Simulation summary

Ta₅NbRu₂ [I4/mmm, #139]
functional: HISS
calculated E_gap: 0.00 eV